Relaxed structures from a DFT study of the reaction SiH(CH3)3* → SiH(CH3)2* + CH3* on Ru(0001) precovered with 9.8 O per nm²

They can include metastable forms and reference structures, such as a clean host or a free molecule. Learned potentials proposed many of the starting structures, and made any amorphous part.

A slab (O10Ru64), relaxed in rev-vdW-DF2 with the first 32 atoms held:
74
Lattice="10.8425 0 0 -5.4212 9.3898 0 0 0 25" pbc="T T F"
Ru 0 1.565 6
Ru 2.711 1.565 6
Ru 5.421 1.565 6
Ru 8.132 1.565 6
Ru -1.355 3.912 6
Ru 1.355 3.912 6
Ru 4.066 3.912 6
Ru 6.777 3.912 6
Ru -2.711 6.26 6
Ru 0 6.26 6
Ru 2.711 6.26 6
Ru 5.421 6.26 6
Ru -4.066 8.607 6
Ru -1.355 8.607 6
Ru 1.355 8.607 6
Ru 4.066 8.607 6
Ru 1.355 0.783 8.138
Ru 4.066 0.783 8.138
Ru 6.777 0.783 8.138
Ru 9.487 0.783 8.138
Ru 0 3.13 8.138
Ru 2.711 3.13 8.138
Ru 5.421 3.13 8.138
Ru 8.132 3.13 8.138
Ru -1.355 5.477 8.138
Ru 1.355 5.477 8.138
Ru 4.066 5.477 8.138
Ru 6.777 5.477 8.138
Ru -2.711 7.825 8.138
Ru 0 7.825 8.138
Ru 2.711 7.825 8.138
Ru 5.421 7.825 8.138
Ru -1.354 8.619 10.242
Ru 0.02 1.584 10.27
Ru 2.7 1.557 10.287
Ru 5.412 1.575 10.267
Ru 8.12 1.571 10.253
Ru -1.348 3.903 10.261
Ru 1.346 3.923 10.312
Ru 4.068 3.92 10.268
Ru 6.764 3.897 10.262
Ru 2.713 6.243 10.25
Ru -2.702 6.266 10.285
Ru 0.012 6.255 10.262
Ru 5.399 6.256 10.267
Ru -4.068 8.624 10.261
Ru 1.349 8.605 10.272
Ru 4.064 8.607 10.272
Ru 6.774 5.485 12.294
Ru 5.443 7.777 12.345
Ru 9.393 0.735 12.432
Ru 4.103 0.774 12.426
Ru 6.846 0.792 12.377
Ru 5.527 3.084 12.381
Ru 8.057 3.154 12.367
Ru -1.4 5.487 12.404
Ru 4.105 5.569 12.409
Ru -2.721 7.784 12.42
Ru -0.031 7.83 12.4
Ru 2.736 7.916 12.43
Ru 1.324 0.762 12.513
Ru -0.024 3.119 12.511
Ru 2.728 3.118 12.48
Ru 1.362 5.5 12.505
O 4.26 3.938 13.588
O -0.124 1.499 13.682
O 2.792 1.548 13.687
O -1.537 3.919 13.653
O 1.371 3.921 13.71
O -0.053 6.304 13.664
O 2.788 6.375 13.68
O -4.139 8.455 13.668
O -1.328 8.608 13.662
O 8.047 0.033 13.8
